Simulation summary

Compound & Space group & System & Theory & Remark & Result \\
\hline
GaSiAsSe & P-6m2 & temperature: 300, mass of: Ga, mass: 24.0 & Boltzmann equation in r2SCAN+D4, with Ga's mass set to 24 & - & directionally averaged κ$_{L}$ at room temperature from the r2SCAN phonon BTE with one element's mass altered 43.36 W/m·K; r2SCAN Boltzmann-transport lattice thermal conductivity κ$_{l}$ along the best-conducting direction at room temperature after mass substitution on one element 64.28 W/m·K; κ$_{lat}$ along the lowest-conductivity axis (T = 300 K, BTE, r²SCAN, mass of one atomic species changed) 1.53 W/m·K; ratio of κ$_{ph}$ along the most conductive direction to that along the least conductive at room temperature with one element assigned a different mass (Boltzmann transport, r²SCAN meta-GGA) 41.89; isotopically pure average lattice thermal conductivity at room temperature (r2SCAN, BTE, one element's mass changed) 47.97 W/m·K; mean phonon Γ/ω at room temperature (r2SCAN BTE, atomic mass of one species altered) 0.36 % \\
tetragonal AgAuGa$_{2}$Te$_{4}$ & I$\bar{4}$ & temperature: 300, mass of: Au, mass: 107.9 & Boltzmann equation in r2SCAN+rVV10, with Au's mass set to 107.9 & - & directionally averaged κ$_{L}$ at room temperature from the r2SCAN phonon BTE with one element's mass altered 0.73 W/m·K; r2SCAN Boltzmann-transport lattice thermal conductivity κ$_{l}$ along the best-conducting direction at room temperature after mass substitution on one element 0.77 W/m·K; κ$_{lat}$ along the lowest-conductivity axis (T = 300 K, BTE, r²SCAN, mass of one atomic species changed) 0.66 W/m·K; ratio of κ$_{ph}$ along the most conductive direction to that along the least conductive at room temperature with one element assigned a different mass (Boltzmann transport, r²SCAN meta-GGA) 1.16; isotopically pure average lattice thermal conductivity at room temperature (r2SCAN, BTE, one element's mass changed) 0.74 W/m·K; mean phonon Γ/ω at room temperature (r2SCAN BTE, atomic mass of one species altered) 6.93 % \\
zircon-type tantalum borate & - & temperature: 300, mass of: B, mass: 27.0 & Boltzmann equation in r2SCAN, with B's mass set to 27 & - & directionally averaged κ$_{L}$ at room temperature from the r2SCAN phonon BTE with one element's mass altered 40.13 W/m·K; r2SCAN Boltzmann-transport lattice thermal conductivity κ$_{l}$ along the best-conducting direction at room temperature after mass substitution on one element 45.07 W/m·K; κ$_{lat}$ along the lowest-conductivity axis (T = 300 K, BTE, r²SCAN, mass of one atomic species changed) 37.65 W/m·K; ratio of κ$_{ph}$ along the most conductive direction to that along the least conductive at room temperature with one element assigned a different mass (Boltzmann transport, r²SCAN meta-GGA) 1.20; isotopically pure average lattice thermal conductivity at room temperature (r2SCAN, BTE, one element's mass changed) 40.37 W/m·K; mean phonon Γ/ω at room temperature (r2SCAN BTE, atomic mass of one species altered) 0.66 % \\
tetragonal AlBN$_{2}$ & I$\bar{4}$2d & temperature: 300, grain: 20, mass of: B, mass: 27.0 & Boltzmann equation in r2SCAN, with B's mass set to 27 & - & directionally averaged κ$_{L}$ at room temperature from the r2SCAN phonon BTE with one element's mass altered 85.19 W/m·K; r2SCAN Boltzmann-transport lattice thermal conductivity κ$_{l}$ along the best-conducting direction at room temperature after mass substitution on one element 90.93 W/m·K; κ$_{lat}$ along the lowest-conductivity axis (T = 300 K, BTE, r²SCAN, mass of one atomic species changed) 73.69 W/m·K; ratio of κ$_{ph}$ along the most conductive direction to that along the least conductive at room temperature with one element assigned a different mass (Boltzmann transport, r²SCAN meta-GGA) 1.23; isotopically pure average lattice thermal conductivity at room temperature (r2SCAN, BTE, one element's mass changed) 93.49 W/m·K; mean phonon Γ/ω at room temperature (r2SCAN BTE, atomic mass of one species altered) 0.33 % \\
rhombohedral LiY$_{3}$MgAs$_{4}$ & R3m & temperature: 300, mass of: Y, mass: 150.4 & Boltzmann equation in r2SCAN+rVV10, with Y's mass set to 150.4 & - & directionally averaged κ$_{L}$ at room temperature from the r2SCAN phonon BTE with one element's mass altered 7.44 W/m·K; r2SCAN Boltzmann-transport lattice thermal conductivity κ$_{l}$ along the best-conducting direction at room temperature after mass substitution on one element 8.19 W/m·K; κ$_{lat}$ along the lowest-conductivity axis (T = 300 K, BTE, r²SCAN, mass of one atomic species changed) 5.93 W/m·K; ratio of κ$_{ph}$ along the most conductive direction to that along the least conductive at room temperature with one element assigned a different mass (Boltzmann transport, r²SCAN meta-GGA) 1.38; isotopically pure average lattice thermal conductivity at room temperature (r2SCAN, BTE, one element's mass changed) 7.45 W/m·K; mean phonon Γ/ω at room temperature (r2SCAN BTE, atomic mass of one species altered) 0.72 % \\
KBeH3 & P63/mmc & temperature: 300, mass of: Be, mass: 24.3 & Boltzmann equation in r2SCAN, with Be's mass set to 24.3 & - & directionally averaged κ$_{L}$ at room temperature from the r2SCAN phonon BTE with one element's mass altered 8.01 W/m·K; r2SCAN Boltzmann-transport lattice thermal conductivity κ$_{l}$ along the best-conducting direction at room temperature after mass substitution on one element 15.72 W/m·K; κ$_{lat}$ along the lowest-conductivity axis (T = 300 K, BTE, r²SCAN, mass of one atomic species changed) 4.16 W/m·K; ratio of κ$_{ph}$ along the most conductive direction to that along the least conductive at room temperature with one element assigned a different mass (Boltzmann transport, r²SCAN meta-GGA) 3.78; isotopically pure average lattice thermal conductivity at room temperature (r2SCAN, BTE, one element's mass changed) 8.09 W/m·K; mean phonon Γ/ω at room temperature (r2SCAN BTE, atomic mass of one species altered) 4.40 % \\
Ba2AlTaO6 & Fm-3m & temperature: 300, grain: 20, mass of: Ba, mass: 87.6 & Boltzmann equation in r2SCAN, with Ba's mass set to 87.6 & - & directionally averaged κ$_{L}$ at room temperature from the r2SCAN phonon BTE with one element's mass altered 8.12 W/m·K; r2SCAN Boltzmann-transport lattice thermal conductivity κ$_{l}$ along the best-conducting direction at room temperature after mass substitution on one element 8.12 W/m·K; κ$_{lat}$ along the lowest-conductivity axis (T = 300 K, BTE, r²SCAN, mass of one atomic species changed) 8.12 W/m·K; ratio of κ$_{ph}$ along the most conductive direction to that along the least conductive at room temperature with one element assigned a different mass (Boltzmann transport, r²SCAN meta-GGA) 1.00; isotopically pure average lattice thermal conductivity at room temperature (r2SCAN, BTE, one element's mass changed) 8.14 W/m·K; mean phonon Γ/ω at room temperature (r2SCAN BTE, atomic mass of one species altered) 1.80 % \\
MgCo2O4 & Fd-3m & temperature: 300, mass of: Co, mass: 27.0 & Boltzmann equation in r2SCAN, with Co's mass set to 27 & - & directionally averaged κ$_{L}$ at room temperature from the r2SCAN phonon BTE with one element's mass altered 60.72 W/m·K; r2SCAN Boltzmann-transport lattice thermal conductivity κ$_{l}$ along the best-conducting direction at room temperature after mass substitution on one element 60.72 W/m·K; κ$_{lat}$ along the lowest-conductivity axis (T = 300 K, BTE, r²SCAN, mass of one atomic species changed) 60.72 W/m·K; ratio of κ$_{ph}$ along the most conductive direction to that along the least conductive at room temperature with one element assigned a different mass (Boltzmann transport, r²SCAN meta-GGA) 1.00; isotopically pure average lattice thermal conductivity at room temperature (r2SCAN, BTE, one element's mass changed) 61.84 W/m·K; mean phonon Γ/ω at room temperature (r2SCAN BTE, atomic mass of one species altered) 0.40 % \\
orthorhombic Ba$_{2}$HgS$_{3}$ & Pnma & temperature: 300, mass of: S, mass: 127.6 & Boltzmann equation in r2SCAN, with S's mass set to 127.6 & - & directionally averaged κ$_{L}$ at room temperature from the r2SCAN phonon BTE with one element's mass altered 0.83 W/m·K; r2SCAN Boltzmann-transport lattice thermal conductivity κ$_{l}$ along the best-conducting direction at room temperature after mass substitution on one element 1.12 W/m·K; κ$_{lat}$ along the lowest-conductivity axis (T = 300 K, BTE, r²SCAN, mass of one atomic species changed) 0.61 W/m·K; ratio of κ$_{ph}$ along the most conductive direction to that along the least conductive at room temperature with one element assigned a different mass (Boltzmann transport, r²SCAN meta-GGA) 1.83; isotopically pure average lattice thermal conductivity at room temperature (r2SCAN, BTE, one element's mass changed) 0.83 W/m·K; mean phonon Γ/ω at room temperature (r2SCAN BTE, atomic mass of one species altered) 2.92 % \\
rhombohedral Al$_{3}$SnGeSb$_{3}$ & R3m & temperature: 300, mass of: Al, mass: 69.7 & Boltzmann equation in r2SCAN+rVV10, with Al's mass set to 69.7 & - & directionally averaged κ$_{L}$ at room temperature from the r2SCAN phonon BTE with one element's mass altered 31.95 W/m·K; r2SCAN Boltzmann-transport lattice thermal conductivity κ$_{l}$ along the best-conducting direction at room temperature after mass substitution on one element 34.39 W/m·K; κ$_{lat}$ along the lowest-conductivity axis (T = 300 K, BTE, r²SCAN, mass of one atomic species changed) 27.07 W/m·K; ratio of κ$_{ph}$ along the most conductive direction to that along the least conductive at room temperature with one element assigned a different mass (Boltzmann transport, r²SCAN meta-GGA) 1.27; isotopically pure average lattice thermal conductivity at room temperature (r2SCAN, BTE, one element's mass changed) 32.86 W/m·K; mean phonon Γ/ω at room temperature (r2SCAN BTE, atomic mass of one species altered) 0.47 % \\
sulvanite-type copper vanadium telluride & P$\bar{4}$3m & temperature: 300, mass of: V, mass: 180.9 & Boltzmann equation in r2SCAN, with V's mass set to 180.9 & - & directionally averaged κ$_{L}$ at room temperature from the r2SCAN phonon BTE with one element's mass altered 5.81 W/m·K; r2SCAN Boltzmann-transport lattice thermal conductivity κ$_{l}$ along the best-conducting direction at room temperature after mass substitution on one element 5.81 W/m·K; κ$_{lat}$ along the lowest-conductivity axis (T = 300 K, BTE, r²SCAN, mass of one atomic species changed) 5.81 W/m·K; ratio of κ$_{ph}$ along the most conductive direction to that along the least conductive at room temperature with one element assigned a different mass (Boltzmann transport, r²SCAN meta-GGA) 1.00; isotopically pure average lattice thermal conductivity at room temperature (r2SCAN, BTE, one element's mass changed) 5.88 W/m·K; mean phonon Γ/ω at room temperature (r2SCAN BTE, atomic mass of one species altered) 1.11 % \\
orthorhombic CsRbCdSnTe$_{4}$ & Fdd2 & temperature: 300, mass of: Rb, mass: 132.9 & Boltzmann equation in r2SCAN+rVV10, with Rb's mass set to 132.9 & - & directionally averaged κ$_{L}$ at room temperature from the r2SCAN phonon BTE with one element's mass altered 0.25 W/m·K; r2SCAN Boltzmann-transport lattice thermal conductivity κ$_{l}$ along the best-conducting direction at room temperature after mass substitution on one element 0.37 W/m·K; κ$_{lat}$ along the lowest-conductivity axis (T = 300 K, BTE, r²SCAN, mass of one atomic species changed) 0.19 W/m·K; ratio of κ$_{ph}$ along the most conductive direction to that along the least conductive at room temperature with one element assigned a different mass (Boltzmann transport, r²SCAN meta-GGA) 1.98; isotopically pure average lattice thermal conductivity at room temperature (r2SCAN, BTE, one element's mass changed) 0.25 W/m·K; mean phonon Γ/ω at room temperature (r2SCAN BTE, atomic mass of one species altered) 5.75 % \\
orthorhombic CaPt$_{3}$O$_{6}$ & Cmmm & temperature: 300, mass of: Pt, mass: 75.0 & Boltzmann equation in r2SCAN, with Pt's mass set to 75 & - & directionally averaged κ$_{L}$ at room temperature from the r2SCAN phonon BTE with one element's mass altered 44.15 W/m·K; r2SCAN Boltzmann-transport lattice thermal conductivity κ$_{l}$ along the best-conducting direction at room temperature after mass substitution on one element 52.21 W/m·K; κ$_{lat}$ along the lowest-conductivity axis (T = 300 K, BTE, r²SCAN, mass of one atomic species changed) 38.12 W/m·K; ratio of κ$_{ph}$ along the most conductive direction to that along the least conductive at room temperature with one element assigned a different mass (Boltzmann transport, r²SCAN meta-GGA) 1.37; isotopically pure average lattice thermal conductivity at room temperature (r2SCAN, BTE, one element's mass changed) 44.66 W/m·K; mean phonon Γ/ω at room temperature (r2SCAN BTE, atomic mass of one species altered) 0.55 % \\
PdF2-type NiF2 & Pa-3 & temperature: 300, mass of: F, mass: 58.7 & Boltzmann equation in r2SCAN, with F's mass set to 58.7 & without scattering by spins & directionally averaged κ$_{L}$ at room temperature from the r2SCAN phonon BTE with one element's mass altered 8.57 W/m·K; r2SCAN Boltzmann-transport lattice thermal conductivity κ$_{l}$ along the best-conducting direction at room temperature after mass substitution on one element 8.57 W/m·K; κ$_{lat}$ along the lowest-conductivity axis (T = 300 K, BTE, r²SCAN, mass of one atomic species changed) 8.57 W/m·K; ratio of κ$_{ph}$ along the most conductive direction to that along the least conductive at room temperature with one element assigned a different mass (Boltzmann transport, r²SCAN meta-GGA) 1.00; isotopically pure average lattice thermal conductivity at room temperature (r2SCAN, BTE, one element's mass changed) 8.62 W/m·K; lattice thermal conductivity along the a axis at room temperature from the Boltzmann transport equation in r2SCAN with the atomic mass of one element changed 8.57 W/m·K \\
tetragonal LiGaGe$_{2}$N$_{4}$ & I$\bar{4}$2m & temperature: 300, mass of: Li, mass: 24.0 & Boltzmann equation in r2SCAN+rVV10, with Li's mass set to 24 & - & directionally averaged κ$_{L}$ at room temperature from the r2SCAN phonon BTE with one element's mass altered 71.66 W/m·K; r2SCAN Boltzmann-transport lattice thermal conductivity κ$_{l}$ along the best-conducting direction at room temperature after mass substitution on one element 71.66 W/m·K; κ$_{lat}$ along the lowest-conductivity axis (T = 300 K, BTE, r²SCAN, mass of one atomic species changed) 71.65 W/m·K; ratio of κ$_{ph}$ along the most conductive direction to that along the least conductive at room temperature with one element assigned a different mass (Boltzmann transport, r²SCAN meta-GGA) 1.00; isotopically pure average lattice thermal conductivity at room temperature (r2SCAN, BTE, one element's mass changed) 79.84 W/m·K; mean phonon Γ/ω at room temperature (r2SCAN BTE, atomic mass of one species altered) 0.52 % \\
monoclinic LuScBr$_{4}$Cl$_{2}$ & C2/m & temperature: 300, mass of: Lu, mass: 45.0 & Boltzmann equation in r2SCAN+rVV10, with Lu's mass set to 45 & - & directionally averaged κ$_{L}$ at room temperature from the r2SCAN phonon BTE with one element's mass altered 2.71 W/m·K; r2SCAN Boltzmann-transport lattice thermal conductivity κ$_{l}$ along the best-conducting direction at room temperature after mass substitution on one element 4.80 W/m·K; κ$_{lat}$ along the lowest-conductivity axis (T = 300 K, BTE, r²SCAN, mass of one atomic species changed) 0.58 W/m·K; ratio of κ$_{ph}$ along the most conductive direction to that along the least conductive at room temperature with one element assigned a different mass (Boltzmann transport, r²SCAN meta-GGA) 8.33; isotopically pure average lattice thermal conductivity at room temperature (r2SCAN, BTE, one element's mass changed) 2.73 W/m·K; mean phonon Γ/ω at room temperature (r2SCAN BTE, atomic mass of one species altered) 2.86 % \\